Calculated properties

crystal & functional & remark & result \\
\hline
R$\bar{3}$m Sr$_3$V$_2$O$_8$(0001) on a P6$_3$/mmc Al$_5$C$_3$N(0001) substrate & r2SCAN+rVV10 & - & work of separation 0.867 J/m²; shortest distance across 1.90 Å; interface dipole -3.04 eV \\
Pm$\bar{3}$m LaPd$_3$(111) on a P6$_3$/mmc InGaO$_3$(0001) substrate & r2SCAN+rVV10 & this method failed a lab check: work of separation & work of separation 2.38 J/m² \\
Pm-3m AuZn(110) on Pa-3 ZnSe2(110), fit 2 & r2SCAN+rVV10 & this method failed a lab check: work of separation & work of separation 1.15 J/m² \\
I4/mmm SrGa$_4$(101) on a P6$_3$/mmc Re(10$\bar{1}$0) substrate & r2SCAN+rVV10 & - & work of separation 3.41 J/m²; shortest distance across 2.57 Å; contact potential -0.450 eV \\
Fm$\bar{3}$m Ni(111) on a P6$_3$/mmc Ti$_2$AlC(0001) substrate & r2SCAN+rVV10 & - & work of separation 5.41 J/m²; shortest distance across 2.37 Å \\
Pm$\bar{3}$m LaAlO$_3$(110) on a Fd$\bar{3}$m Si(110) substrate & r2SCAN+rVV10 & - & work of separation 2.11 J/m²; shortest distance across 1.75 Å; interface dipole -2.55 eV \\
Ni(001) on Sc2O3(110) (bixbyite structure) & r2SCAN+rVV10 & this method failed a lab check: a work of adhesion's change between two substrates & work of separation 1.88 J/m²; work of adhesion (at most twice the metal's surface energy) 1.88 J/m²; contact angle 111 degrees \\
R-3m Pt3Te4(0001) on Fm-3m Ni(110) & r2SCAN+rVV10 & - & work of separation 2.24 J/m²; shortest distance across 2.46 Å; contact potential 0.437 eV \\